Calculated properties

| Compound | Symmetry | System | Theory | Result |
|---|---|---|---|---|
| ScZr2C3 | C2/m | - | r2SCAN | volume 13.0 Å³/atom |
| TaNi5PdTe2 | C2/m | - | r2SCAN | ΔHf -0.26 eV atom⁻¹ |
| Pd6Si | Cmcm | - | r2SCAN | surface energy of the most stable facet and termination 1.46 J/m²; work function of the most stable termination of the lowest-energy surface 4.74 eV; Pd fraction of the lowest-energy surface in top view 94 % |
| Mg10ZnO10(OH)F | R-3m | - | HSE06 | calculated min. direct gap 5.11 eV |
| Na3LaAs2 | P-3m1 | (0001) surface | r2SCAN | γ_surf 0.38 J/m² |
| Bi6CuZr6S19Cl5 | P21/m | - | r2SCAN+rVV10 | B0 31 GPa |
| As2O5 | C2/c | - | evGW0 from r2SCAN | lowest direct quasiparticle bandgap at the evGW₀ level 5.10 eV |
| Ir2AgP2Cl | I4/mmm | - | PBEsol | density ρ 8.65 g/cm3; formation energy with respect to competing phases 112 meV per atom; DOS(EF) 0.31 per eV per atom |